{"compound": "Cl on O's site in a stack of amorphous HfO2 between Ru(0001) electrodes", "system": "8.6 Å from the electrode's outer plane at interface 1, in the amorphous HfO2, at a site bonded to 3 Hf, 10.5×10¹³ per cm²", "method": "r²SCAN", "remark": "one site in one model", "number of Bader electrons that the electrode gains from the defect": 0.38, "Bader charge of the Cl atom [e]": -0.73, "length of the Cl atom's shortest bond, to Hf [Å]": 2.600}
{"compound": "interstitial oxygen in an m-HfO₂(001) stack contacted on both sides by Ti₃AlC(001) electrodes", "system": "4.7 Å from the electrode's outer plane at interface 1, in the monoclinic HfO2, 7.5×10¹³ per cm²", "method": "r²SCAN", "remark": "one site in one model; the defect moves or rebonds away from this site", "number of Bader electrons that the electrode gains from the defect": -0.86, "Bader charge of the O atom [e]": -1.37, "length of the O atom's shortest bond, to Hf [Å]": 2.070}
{"compound": "substitutional Nb on the Hf site in the Mo(110)/m-HfO₂(010)/Mo(110) metal–insulator–metal stack", "system": "2.4 Å from the electrode's outer plane at interface 1, at a site bonded to 1 Mo + 5 O, 9.4×10¹³ per cm²", "method": "PBEsol", "remark": "one site in one model; includes another atom's leaving its site", "number of Bader electrons that the electrode gains from the defect": -0.43, "Bader charge of the Nb atom [e]": 1.59}